Simulation summary

Calculations on the reaction Na-O + H2 → Na-H + H-O of one molecule with one Na-O bond in amorphous Na2Si2O5 (at one 2.41 Å bond picked for a low transition state, with the attacked Na bonded to 4 O, and the leaving O to 1 Si and 4 Na at angles of 76°, 89°, 112° and 137° to the bond, at the transition state) with r²SCAN+rVV10 (remark: a learned potential made the glass; other bonds change too) yield an attacked-Na Bader charge of 0.86 e, a Bader charge on the leaving O atom of -1.48 e, a Bader effective charge of the attacking H atom from the molecule of -0.74 e and a q_Bader(transferred H) of 0.63 e.